At the WC level, CN [No. 58] shows a Debye temperature from elastic constants of 1724 K. According to GGA-PBEsol, Fe7Ga [I4/mmm] has a Debye temperature from elastic constants of 463.2 K. At the GGA-PBEsol level, NbPt2 [Fd-3m] shows a Debye temperature from elastic constants of 368.5 K. At the r²SCAN level, Ni3Ga [No. 139] shows a Debye temperature from elastic constants of 414.1 K. According to r²SCAN, TiCoGa2 [No. 63] has a Debye temperature from elastic constants of 414.1 K. At the GGA-PBEsol level, Pt3Cu3Ga2 [No. 47] shows a Debye temperature from elastic constants of 317.1 K. According to GGA-PBEsol, Sn2SiGeO8 [I-4m2] has a Debye temperature from elastic constants of 559.1 K. According to optPBE-vdW, Ru2NiAl [No. 123] has a Debye temperature from elastic constants of 482.5 K.